According to transition-state theory on PBEsol with r2SCAN+rVV10's prefactor, a single Mo adatom on Al(111) under 3% of biaxial tension (remark: not checked against measurements; functionals disagree on its spin; the prefactor is assumed, and may be tenfold off; only a scale, as the barrier is under 3 kT) has a k<sub>ex</sub> per path, adatom ↔ surface atom (T = 250 °C) of 6.5e+11 s⁻¹ and a k<sub>ex</sub> per path, adatom ↔ surface atom (T = 400 °C) of 1.2e+12 s⁻¹.